DFT results

compound  symmetry  system  method  ΔE_sub [eV]
15R-SiC  R3m  B substituting for C (site 4 of 5), 1 in 20  DFT-LDA  2.1